{"formula": "HfVB2", "sg": "Pmn21", "case": "on the lattice of HfTiB2", "xc": "DFT (PBEsol)", "near-Fermi-level density of states (DOS, window half-width ≈ 0.2 eV) [states/eV per atom]": 0.430}
{"formula": "CdInAlO4", "sg": "R3m", "xc": "MACE-MPA-0+D3(BJ) (machine-learned potential)", "remark": "without LO-TO splitting", "highest phonon wavenumber at q = 0 (without LO–TO splitting) [cm⁻¹]": 653}
{"formula": "Ir7Pt", "sg": "Cmmm", "case": "-2.4% biaxial strain in the (010) plane", "xc": "PET-OMAD-S (machine-learned potential)", "E(ε) − E(0) [meV atom⁻¹]": 38.58, "average of the two in-plane principal stresses (tension taken as positive) [GPa]": -19.12}
{"formula": "ordered Mg₀.₂Zn₀.₈O", "sg": "Imm2", "xc": "MACE-MPA-0 (machine-learned potential)", "average volume per atom [Å^3/atom]": 12.4}
{"formula": "Fe₄Co₃Pd", "sg": "Cmmm", "xc": "MACE-MPA-0 (machine-learned potential)", "remark": "without LO-TO splitting", "highest phonon wavenumber at q = 0 (without LO–TO splitting) [cm⁻¹]": 261}
{"formula": "CrW₃C₂N₂", "sg": "Fmm2", "case": "+2.4% biaxial strain in (001), no Poisson relaxation", "xc": "DFT (PBEsol)", "remark": "doubtful", "E(ε) − E(0) [meV atom⁻¹]": 33.67}
{"formula": "Ag₂CuAl", "sg": "I4̄m2", "xc": "AM05", "average volume per atom [Å^3/atom]": 14.8}
{"formula": "ordered Si₀.₅Ge₀.₅", "sg": "Cm", "xc": "GW (G0W0@PBEsol)", "calculated electronic band gap [eV]": 0.93, "expt.": "Si0.5Ge0.5 (alloy, amorphous): optical gap 1.43 eV (film, hydrogenated a-Si,Ge:H, about 50 at.% Ge, magnetron sputtered, Tauc plot)"}
{"formula": "LuY₂Ni₃Sb₃", "sg": "P3m1", "case": "[112̄0] axis strained uniaxially by +1%", "xc": "DFT (PBE)", "calculated electronic band gap [eV]": 0.21}
{"formula": "WTiSe₂Te₂", "sg": "P3m1", "xc": "DFT-LDA", "near-Fermi-level density of states (DOS, window half-width ≈ 0.2 eV) [states/eV per atom]": 0.401}
{"formula": "CoNiGeSi", "sg": "Pmm2", "case": "[100] axis strained uniaxially by -1.5%", "xc": "DFT (PBEsol)", "net spin moment [Bohr magnetons per atom]": 0.10}
{"formula": "K₂Na₄Ni₂O₅", "sg": "P4₂/mnm", "xc": "PBE+U", "maximum site-projected spin moment [μB]": 1.580}